formula	symmetry	system	theory	remark	result
hydrogen interstitial defect in amorphous In-Al-Zn oxide of metal composition In:Al:Zn = 3:1:2	-	+1 charge state, OH with O bonded to In×2 (2.19/2.20 Å), d(H···O) = 1.73 Å to the next O	r2SCAN	a learned potential made the glass; this method's wavenumbers just missed their lab check	calculated harmonic O-H stretch frequency 3206 cm^-1; d(O–H) 0.990 angstrom; H Bader charge 0.59 e
H_i near the Al2O3/GaAs(001) interface with As termination	-	7.3 Å into the GaAs from interface 2, the lower As-terminated (001) face of GaAs against Al2O3, bonded to 1 As + 1 Ga at charge +1, bonded to 1 Ga at charge -1	HSE06	one site in one model; its depth differs with its charge; this method missed its lab check; includes rebonding	total mass-weighted displacement, +1/-1 10.5 amu^½ Å
gas-phase ion-pair formation e⁻ + SbCl3(NHMe2) → SbCl2(NHMe2)⁺ + Cl⁻ + e⁻	-	-	ωB97M-V//ωB97X-D3(BJ)	not checked against measurements	Eth (thermochemical, 0 K) 6.00 eV
bare (111)-oriented aluminum surface	-	ordered monolayer of the sulfonic acid C10H5F17O3S (R-SO3H → RSO3* + ½ H2, R = 1H,1H,2H,2H-perfluorodecyl), molecular coverage 2.42 nm⁻², 1 per periodic cell	optB88-vdW on rev-vdW-DF2 geometries	not checked against measurements; a thicker slab binds a little more weakly	average reaction energy per adsorbate (uncoated surface and gas as reference, negative = favourable) -3.26 eV
NTa	Fm-3m, No. 225	free-standing (100) nanofilm (thickness 0.66 nm), conduction along [011] at 300 K, 3 atomic planes thick	PBEsol on rescaled r2SCAN geometries	not checked against measurements	G_ball/W (ΔEF = -0.2 eV) 13.0 G₀/nm; G_ball/W (ΔEF = -0.1 eV) 14.5 G₀/nm; G_ball/W (ΔEF = +0.1 eV) 14.9 G₀/nm; G_ball/W (ΔEF = +0.2 eV) 14.1 G₀/nm
rutile SnO2	P42/mnm	Pd on Sn's site, charge -1, spin 1/2, about C2h symmetry, nucleus: O with 2 Sn at 1.99 to 2.00 Å and 1 Pd at 2.19 Å, 2.19 Å from the atom with the most spin, mean of 2 alike	HSE06	-	¹⁷O principal hyperfine coupling constant (smallest in magnitude) -75.7 MHz; ¹⁷O principal hyperfine coupling constant (middle by magnitude) -76.1 MHz; oxygen-17 hyperfine interaction tensor eigenvalue farthest from zero -136 MHz; core-polarisation term of the isotropic ¹⁷O HFCC 15.6 MHz
sphalerite SeZn	-	phosphorus replacing selenium, defect charge of -1	PBEsol	-	P–Zn distance to the 4 nearest Zn neighbors 2.28 angstrom; P–Zn stretching force constant for the 4 nearest Zn neighbors 7.1 eV/Å²
the reaction I2* → 2 I* on Si-terminated MnP-type RhSi(011) (axes b < a < c) precovered with 8.8 Cl per nm²	-	1.58 nm² cell	rev-vdW-DF2	this method missed its lab check on clean surfaces' barriers; the saddle has no imaginary mode on a rigid slab	activation energy from the adsorbed reactant 0.54 eV; Ea of the reverse step, with the products adsorbed apart as the reference 1.83 eV
AlN	F-43m	cleavage on the (110) plane, cut between atomic planes 1.54 Å apart, with Al and N outermost on both sides	r2SCAN	on a k-mesh that may miss the band edges	calculated bandgap at a rigid opening displacement of 1.05 Å 3.32 eV; calculated bandgap at a rigid opening displacement of 1.4 Å 2.78 eV; calculated bandgap at a rigid opening displacement of 1.9 Å 2.24 eV; calculated bandgap at a rigid opening displacement of 2.6 Å 1.92 eV; calculated bandgap at a rigid opening displacement of 3.6 Å 1.85 eV
amorphous In-Ga-Zn oxide (In:Ga:Zn = 5:1:3)	-	O atom (bonded to 1 In, 1 Ga and 2 Zn; 2.79 Å from the defect) at interstitial H (charge -1; as a hydroxyl; nearest metals Zn at 2.3 Å, In at 2.6 Å, Ga at 2.8 Å, In at 2.9 Å and Zn at 3.0 Å)	HSE06 on r2SCAN geometries	such values missed their lab check; a learned potential made the glass; it may ionize in a larger cell; metals trap two of the electrons, and in HSE06 such forms are almost never as stable as charge +1	¹⁷O NMR quadrupolar coupling parameter C_Q -2.61 MHz
GaN	P63mc	Ga vacancy at the perfect basal screw dislocation, Burgers vector 1/3⟨11-20⟩, line along ⟨11-20⟩, core structure: shuffle set, in the middle of a six-membered ring, one defect per 12.7 Å of line	HSE06 on r2SCAN geometries	not checked against measurements	bulk defect level (+3/0) above Ev 0.82 eV; bulk defect level (0/-1) above Ev 1.46 eV; bulk defect level (-1/-2) above Ev 1.95 eV; bulk defect level (-2/-3) above Ev 2.08 eV
bixbyite In2O3	-	silicon replacing indium neighboring magnesium replacing indium, charge +1, spin 1/2, on the In site with 6 O at a mean 2.18 Å and the In site with 6 O at a mean 2.19 Å, about C1 symmetry, nucleus: O with 4 In at 2.13 to 2.23 Å, 2.67 Å from the atom with the most spin	HSE06	a lower, rearranged state exists	Fermi contact hyperfine coupling a_iso of ¹⁷O -4.79 MHz; A_dip(¹⁷O) (A∥ = A_iso + 2A_dip) -7.28 MHz; eQV_zz/h at the ¹⁷O nucleus 0.85 MHz; η 0.86; integrated spin magnetization in the atom's Voronoi volume 0.037 electrons; s-projected spin magnetization within the atom's PAW sphere 0.001 electrons
AlN2Ti	I41/amd, No. 141	V_N–He complex, He next to 2 Ti, 1 Al and 3 N	r2SCAN	-	d_min(He-Ti) 1.78 angstrom; d_min(He-Al) 2.05 angstrom; d_min(He-N) 2.17 angstrom; off-centre distance of helium from the closest ideal nitrogen site (vacated) 1.09 angstrom
a-HfO2 (6.7 OH/nm²)	-	Cl atom (in Cl3Zr; bonded to Zr, and to Hf of the surface) of the adsorbed product of the step O-H* + ZrCl4 → O-ZrCl3* + HCl, adsorbate coverage of 0.84 per nm²	PBEsol ΔSCF on r2SCAN+rVV10 geometries	its lab check passed, but had no case like this; one small patch, and a learned potential made the glass; the product may have lower forms	binding energy Eb of the chlorine 2p3/2 level with respect to the vacuum level of the surface without adsorbates (calibrated to one measured line) 203.16 eV
the reaction Al(CH3)3* → Al(CH3)2* + CH3* on Al-terminated Al3Ti(110) precovered with 17.1 Al per nm²	-	1.4 nm² cell	rev-vdW-DF2	this method puts whole depositions too far uphill	reaction energy E_rxn, non-interacting separate adsorbates -0.10 eV
Q³ α-cristobalite SiO2(101) surface (4.9 SiOH nm⁻²)	-	band of the torsion of OH bonded to Hf (the higher in wavenumber of 2 such; one mode per cell) at the reacting site after the step O-Hf(C5H5)(NMe2)(OH)* + H2O → O-Hf(C5H5)(OH)2* + HNMe2 (earlier: HfCp(NMe2)3 binds at O-H and loses NMe2 as HNMe2, then H2O replaces the grafted group's NMe2 with OH, releasing HNMe2), 1.6 nm² supercell	PBEsol	such values missed their lab check in r2SCAN+rVV10; the product may have lower forms; less sure, as it couples to atoms that were held	harmonic frequency ω 608 cm^-1
amorphous GaZnO_x (Ga/Zn = 2/1)	-	H atom (of a hydroxyl; nearest O at 0.990 and 1.65 Å; its O has Ga at 1.89 Å (which has 4 O), Zn at 2.09 Å (4 O), Zn at 2.45 Å (5 O)) at interstitial H (charge -1; as a hydroxyl; nearest metals Ga at 2.2 Å, Ga at 2.2 Å, Zn at 2.4 Å, Ga at 2.9 Å and Ga at 3.1 Å)	HSE06 on r2SCAN geometries	such values missed their lab check, which had only other elements; a learned potential made the glass; metals trap two of the electrons	NQCC C_Q for ²H 0.210 MHz; quadrupole asymmetry parameter η 0.13
bare (110)-oriented tantalum surface	-	ordered monolayer of the amine C8H19N (R-NH2 → RNH2*, R = octyl), molecular coverage 5.21 nm⁻², 2 per periodic cell	BEEF-vdW on rev-vdW-DF2 geometries	not checked against measurements	average reaction energy per adsorbate (uncoated surface and gas as reference, negative = favourable) -1.11 eV; Φ_bare 5.01 eV
the reaction HF* → F* + H* on Si-terminated Mo3Si(110) precovered with 8.9 F per nm²	-	1.35 nm² cell	harmonic transition-state theory on optB88-vdW//rev-vdW-DF2	the same calculation in rev-vdW-DF2 missed its lab check on clean surfaces' barriers; the surface itself rearranges; any barrier to entering the layer is left out	log10 γ (reaction probability per gas-phase collision with the surface, no blocking by the layer, 300 °C) -2.2
aqueous cleavage of the Si-O bond of Si(OSi(OH)3)F2-OSi(OH)3 (a cluster model of SiO2) by HF2⁻	-	associative pathway, 3 additional explicit waters, etchant concentration 1 mol/L	ωB97M-V/SMD//B3LYP-D4	this method missed its lab check; the change with temperature is unreliable	Δ‡G at 80 °C (greatest increase from the reactants or any preceding local minimum) 31.2 kJ mol⁻¹; per-bond log10 TST rate (rate in s⁻¹) for 1 M etchant at T = 80 °C 8.2
rhombohedral Bi2Se3	R-3m	Mg on Bi's site	HSE06 + a hydrogenic model with r2SCAN's band mass	spin-orbit coupling matters here, and is left out; this method missed its lab check	(-/0) charge transition level above the VBM 0.00 eV; (-/0) charge transition level below the CBM 0.84 eV
Co(acac)2 adsorbed on Si-terminated CoSi2(111) precovered with 2.7 N(CH3)2 per nm²	-	1.49 nm² cell, acac: acetylacetonate	optB88-vdW//rev-vdW-DF2	the same calculation in rev-vdW-DF2 missed its lab check on clean surfaces	Ead (negative = bound) -1.89 eV; adsorption energy difference from the bare surface (positive if weaker) 0.10 eV
reaction Ru(PhEt)(chd)* + O* → Ru(PhEt)* + cyclo[CH(O)CH2CH2CHCHCH]* on Ru(0001) precovered with 5.0 O per nm²	-	1.59 nm² cell, PhEt: ethylbenzene, chd: 1,3-cyclohexadiene	harmonic transition-state theory on rev-vdW-DF2	this method missed its lab check on clean surfaces' barriers; the barrier may be too high, as the path starts above the reactants' lowest state; the path may rise further; only an estimate, as no saddle converged; may be too fast, as any rise to the separated fragments isn't counted	lg(kf/s⁻¹) at 200 °C, site-normalised, unit coverages -12.7; lg(kf/s⁻¹) at 300 °C, site-normalised, unit coverages -7.8; lg(kf/s⁻¹) at 400 °C, site-normalised, unit coverages -4.3
wurtzite Al0.67Sc0.33N(0001) film sandwiched between two Mo(110) electrodes under short-circuit boundary conditions	-	8 cation planes thick, ordered alloy with zigzag chains of the rarer cation, bcc Mo strained to fit the film, abrupt single-domain model, with W in place of the metal of the electrode's first plane at its top interface, polarized away from the top interface	PBEsol on r2SCAN+rVV10 geometries	the same calculation in HSE06 missed its lab check	n-type SBH (polarization away from the interface) 0.78 eV; Φn (P pointing toward the interface) 1.17 eV; hole barrier height for polarization directed away from the interface 2.07 eV; hole barrier Φh at the interface with positive bound polarization charge 1.68 eV
monoclinic O2Zr	-	strontium replacing zirconium neighboring nitrogen replacing oxygen, charge state +3, at the O site coordinated by 3 Zr at 2.05–2.16 Å	r2SCAN	-	Bader atomic charge at a single O site (distance to defect centre: 5.5 Å) -1.33 e; Bader atomic charge at a single O site (distance to defect centre: 5.6 Å) -1.33 e
otherwise H-terminated Si(110)	-	band of the rock of CH3 bonded to Si (2 modes per cell) at the reacting site after the step SiH3CH3(g) → SiH3* + CH3* (at two bonded surface atoms (bare Si and bare Si)), 1.3 nm² supercell	PBEsol	not checked against measurements; the product may have lower forms	integrated IR absorption intensity per cell, polarised along the surface normal 0.2 km/mol
amorphous InZnO_x (In/Zn = 1/3)	-	Zn atom (bonded to 4 O; 2.38 Å from the defect) at an O vacancy (charge +2; the missing O was bonded to 4 Zn; nearest metals Zn at 2.2 Å, Zn at 2.4 Å, Zn at 2.5 Å, Zn at 2.8 Å and Zn at 3.5 Å)	LAK on r2SCAN geometries	such values missed their lab check; a learned potential made the glass	C_Q(⁶⁷Zn) 47.4 MHz
reaction Ir(C2H4)2(acac)* → Ir(C2H4)2* + acac* on Ir(111) precovered with 2.5 acac per nm²	-	1.61 nm² cell, acac: acetylacetonate	RPBE//rev-vdW-DF2	the barrier may be far too high, as the path may not begin at the reactant's lowest pose; it binds differently on the clean surface	ΔETS relative to the clean surface (gas-phase reference for both) 4.06 eV
a-Ta2O5 (4.7 OH/nm²)	-	Hf atom (in C8H26HfN4; bonded to 4 N, and to 2 O of the surface) of reacted Hf(NMe2)4 (turned into C8H26HfN4 (with H2 from the slab, on O)), adsorbate coverage of 0.79 per nm²	r2SCAN+rVV10	one small patch, and a learned potential made the glass; the surface is metastable, as it has a lower form; other products may be lower	shortest Hf-N bond distance 2.03 angstrom; d_max(Hf–N) 2.36 angstrom; closest Hf–O contact distance to the surface 2.08 angstrom; longest Hf–O(surf) bond length 2.30 angstrom; vertical position with respect to the top non-H surface atom prior to adsorption 0.1 angstrom
second transition state in the aqueous cleavage of the Si-O bond of SiH2(GeH3)-OH (a cluster model of SiGe) by OH⁻	-	3 further explicit waters, etchant at 1 mol/L, associative path; at this point: Si-O breaks and H transfer	ωB97M-V/SMD//B3LYP-D4	-	bond order (Wiberg) of the Si–O linkage to the departing fragment 0.10; IAO charge on the central Si atom 0.91 e; IAO atomic charge on the departing O atom -0.94 e
wurtzite AlN with 16.7% Ca and 16.7% Ti on the cation sublattice	-	ε = 0% (biaxial), (0001) film, Al32Ca8Ti8N48 SQS supercell, collective wurtzite-to-wurtzite inversion via the layered-hexagonal geometry	r2SCAN+rVV10	this method missed its lab check; real films switch at far lower fields	intrinsic switching field from the maximum slope of the energy path, forward 31.2 MV/cm; backward intrinsic coercive field (maximum-slope estimate from the switching path) 29.6 MV/cm
gas-phase ligand exchange between Zr(C2H5)F3 and Zn(C2H5)2 to form Zr(C2H5)2F2 and Zn(C2H5)F	-	-	ωB97X-D3(BJ)	-	reaction entropy ΔSr (298 K, 1 bar) -0.1 J/(mol K); vibrational zero-point term in ΔrH -2.5 kJ mol⁻¹